Calculations on Pu<sub>3</sub>PO<sub>3</sub> (R-3, No. 148) with DFT (r2SCAN) yield a formation energy per atom of -2.8 eV atom⁻¹.
Calculations on Y<sub>8</sub>NiAu<sub>2</sub> (C2/m, No. 12) with DFT (r2SCAN) yield a formation energy per atom of -0.4 eV atom⁻¹.
Calculations on Sr<sub>3</sub>Ag<sub>3</sub>Sn<sub>8</sub> (C2/m, No. 12) with DFT (r2SCAN) yield a formation energy per atom of -0.3 eV atom⁻¹.
Calculations on ZnSeO4 (Pnma) with DFT (r2SCAN) yield a formation energy per atom of -1.0 eV atom⁻¹. As measured, ZnSeO4 (phase not stated) has a formation enthalpy of -674 kJ/mol.
Calculations on Sr<sub>3</sub>PdBi<sub>3</sub> (C2/m, No. 12) with r²SCAN+rVV10 yield a formation energy per atom of -0.9 eV atom⁻¹.
With DFT (r2SCAN), we obtain for BaLaIrO6 (P312) a formation energy per atom of -2.0 eV atom⁻¹.
With DFT (r2SCAN), we obtain for ScMg<sub>2</sub>Zn (I4/mmm, No. 139) a formation energy per atom of -0.2 eV atom⁻¹.
With DFT (r2SCAN), we obtain for Ca<sub>2</sub>Ir<sub>2</sub>Pt (Immm, No. 71) a formation energy per atom of -0.6 eV atom⁻¹.
With DFT (r2SCAN), we obtain for Co<sub>2</sub>PdSe<sub>4</sub> (Fd-3m, No. 227) a formation energy per atom of -0.3 eV atom⁻¹.
Calculations on Mg<sub>3</sub>Ag<sub>4</sub> (I4/mmm, No. 139) with DFT (r2SCAN) yield a formation energy per atom of -0.1 eV atom⁻¹.
Calculations on Cr2ZrTaO8 (Cmmm) with r²SCAN+U yield a formation energy per atom of -2.8 eV atom⁻¹.
Calculations on AgAlSe<sub>2</sub> (R-3m, No. 166) with DFT (r2SCAN) yield a formation energy per atom of -0.6 eV atom⁻¹.
Calculations on TlMnCrS<sub>3</sub> (P2<sub>1</sub>/m, No. 11) with DFT (r2SCAN) yield a formation energy per atom of -0.9 eV atom⁻¹.
Calculations on LaFe5 (P6/mmm) with DFT (r2SCAN) yield a formation energy per atom of 0.1 eV atom⁻¹.
With DFT (r2SCAN), we obtain for KUNbO6 (Pnma) a formation energy per atom of -3.0 eV atom⁻¹.
With DFT (r2SCAN), we obtain for UNa<sub>3</sub>S<sub>4</sub> (Cmmm, #65) a formation energy per atom of -1.6 eV atom⁻¹.